Calculated properties

Crystal & Space group & System & Functional & Formation energy [eV] \\
\hline
InCuSSe & R3m & neutral copper interstitial, 28-atom supercell, referenced to the pure elements & SevenNet-0 (machine-learned potential) & 0.45 \\